When an O atom (bonded to 3 In and 1 Ga at 1.83 to 2.48 Å) in low-density a-InGaZnO₄ model with ρ = 5.53 g·cm⁻³ (sample 8, generated by quenching, no defect introduced) is calculated with r2SCAN meta-GGA (remark: such values missed their lab check; a learned potential made the glass), the C_Q (e²qQ/h) of ¹⁷O is -2.58 MHz and the electric field gradient asymmetry parameter is 0.32.